Compound & Space group & System & Theory & Remark & Distance from the Co atom to its nearest neighbour, O (charge +4) [Å] \\
\hline
GaInZnO$_{4}$ & R3m & Co interstitial (Co$_\text{i}$) & DD-RSH-CAM & the guest may have taken a host atom's site; this charge state isn't settled & 1.76 \\